In4BNP4 (R3m) | PET-OMat-S (machine-learned potential) | atomic volume 21 A^3/atom
tetragonal Al₂CoAu₂MnTi₂ (No. 115) | DFT (LDA) | net magnetic moment μ 0.0 μB per atom
rhombohedral In₄Ga₃P₅Bi₂ (No. 160) | AM05 | electronic density of states near the Fermi level (within about 0.4 eV) 0.378 states/eV per atom
trigonal Zn₂TlRbP₂ (No. 164) | MS-B86bl | atomic volume 25 A^3/atom
cubic SnIrTiLi (No. 216) | DD-PBE0 | calculated band gap Eg 1.3 eV
Sn2Pb3Se3Te2 (R-3m) | PET-MAD-S 1.6 (machine-learned potential) | lowest optical-branch frequency at the BZ center (negative for an imaginary mode) -34.68 cm^-1
trigonal Bi₂SrO₆ (No. 162), external pressure of 2.5 GPa | DFT-HSE06 | change in cell volume -3.090 %
monoclinic CrAgBaTe₃ (No. 11), (010)-layered antiferromagnetic order | DFT-PBEsol | net magnetic moment μ 0.0 μB per atom
tetragonal Cu₂Co₂Ti₃ (No. 139), external pressure of 3 GPa | DFT-PBEsol | spin polarization near EF -28.45 % | largest local magnetic moment (spin contribution) 0.407 μ_B
monoclinic CuAu₅Ag₄ (No. 10) | EAM (force field) | bulk elastic modulus 142 GPa
tetragonal CdPdCs₂Br₆ (No. 139) | DFT-PBEsol | bulk elastic modulus 18 GPa
trigonal Ge₃Sn₈C (No. 156) | GFN1-xTB (tight binding) (remark: doubtful: it relaxed to a cell whose proportions differ from the given one's by over 8%) | lowest optical-branch frequency at the BZ center (negative for an imaginary mode) 12.76 cm^-1
trigonal Ga₂Al₂N₃As (No. 156) | DFT-PBEsol | atomic volume 13 A^3/atom
cubic Ta₂FeKO₆ (No. 225) | DFT-PBEsol (remark: not the ground state) | atomic volume 12 A^3/atom
monoclinic Sn₄CuAg₄Au (No. 6), (001) biaxial strain, ε = +1% | DFT-r2SCAN (remark: doubtful) | electronic density of states near the Fermi level (within about 0.2 eV) 0.295 states/eV per atom
C20H8N2S4 (P21), at 1.5 GPa | HSE12 | calculated band gap Eg 2.6 eV